Simulation summary

[r2SCAN+rVV10] RbAg₂CuTe₂ [C2/m]: mass density = 6.44 g/cm3, atomization energy per atom = 3.12 eV/atom